First-principles data

With HSE06 hybrid DFT, we obtain for the (11-20) surface plane of YScCSe (R3m) (7.1 Å film) a calculated direct band gap of 1.864 eV.
With rMS-RPBEl, we obtain for an arsenic-on-tellurium substitution (AsTe) in Hg3Te2Cl2 (I213) (1 in 8) a total magnetic moment per cell of 0.998 μB and a largest atomic spin magnetic moment of 0.233 μB.
With r2SCAN-L, we obtain for a neutral boron antisite on the nickel site (BNi) in Mg2Ni3B (R-3m) (24-atom cell) a DOS near E_F (about ±0.4 eV) of 0.413 states/eV per atom.
With BEEF-vdW, we obtain for a neutral zirconium vacancy (VZr) (site 2 of 2) in Zr4SnC2Sb (P-6m2) (32-atom cell) a DOS near E_F (about ±0.4 eV) of 0.434 states/eV per atom.
With r2SCAN meta-GGA, we obtain for the (001) surface plane of Ba4PdAu (C2/c) (6.4 Å film) an average nearest-neighbor distance of 3.115 Å, a height difference between the highest and lowest nuclei in the film of 3.285 Å and a minimum interatomic distance of 3.059 Å.
With HSE06 hybrid DFT, we obtain for the (100) surface plane of ScFeSi (P4/nmm) (7.8 Å film) (remark: doubtful) a vacuum work function of 3.83 eV.
Calculations on a cobalt-on-copper substitution (CoCu) in Pt7Cu (Fm-3m) (1 in 4) with DFT (PBEsol) (remark: doubtful) yield a ΔE_sub of 0.38 eV.
With r2SCAN+rVV10, we obtain for the (10-10) surface plane of Al5Si (P-62m) (16.9 Å film) (remark: doubtful: it includes the strain energy of another functional's geometry) a surface energy of 1.21 J/m2.
With r2SCAN+rVV10, we obtain for an aluminum-on-indium substitution (AlIn) (next to 3 Co and 3 Cu) in CoCuIn3 (P3m1) (1 in 18) a ΔE_sub of -0.52 eV.
Calculations on the (010) surface plane of La3Ni3Ge2 (Cmcm) (10.3 Å film) with r2SCAN meta-GGA yield an average nearest-neighbor distance of 2.585 Å, a height difference between the highest and lowest nuclei in the film of 8.316 Å and a minimum interatomic distance of 2.501 Å.
Calculations on cadmium niobate (C2/m) with r2SCAN meta-GGA yield a calculated VBM–CBM gap of 3.74 eV.
Calculations on CaCu2Bi2O4Se2 (I4/mmm) with SOGGA11 yield a DOS near E_F (about ±0.4 eV) of 0.498 states/eV per atom.